{"formula": "IrCo₂RuSi₄", "sg": "Pmmm", "case": "P = 15 GPa", "xc": "MVS", "density of states within about 0.2 eV of the Fermi energy [states/eV per atom]": 0.446}
{"formula": "Ta₆HfRu", "sg": "Cmmm", "xc": "MACE-MPA-0 (machine-learned potential)", "mean atomic volume [Å³/atom]": 17.9}